zinc-blende AlAs (space group F-43m), holes | HSE06 + spin-orbit coupling | maximum S²σ/τ at room temperature 9.9 ×10¹⁰ W/(m K² s) | maximum S²σ/τ at 600 K 37 ×10¹⁰ W/(m K² s) | maximum S²σ/τ at 900 K 74 ×10¹⁰ W/(m K² s)
K₂Mg(CO₃)₂·4H₂O (space group P2₁/c), electrons | r²SCAN + spin-orbit coupling | maximum S²σ/τ at room temperature 3.2 ×10¹⁰ W/(m K² s) | maximum S²σ/τ at 600 K 9.0 ×10¹⁰ W/(m K² s) | maximum S²σ/τ at 900 K 15 ×10¹⁰ W/(m K² s)
TeSeO4 (space group Cc), holes | r²SCAN + spin-orbit coupling | maximum S²σ/τ at room temperature 19 ×10¹⁰ W/(m K² s) | maximum S²σ/τ at 600 K 29 ×10¹⁰ W/(m K² s) | maximum S²σ/τ at 900 K 36 ×10¹⁰ W/(m K² s)
Ca(OH)₂ (hydrated lime) (space group C2/c), holes | HSE06 + spin-orbit coupling | maximum S²σ/τ at room temperature 11 ×10¹⁰ W/(m K² s) | maximum S²σ/τ at 600 K 20 ×10¹⁰ W/(m K² s) | maximum S²σ/τ at 900 K 22 ×10¹⁰ W/(m K² s)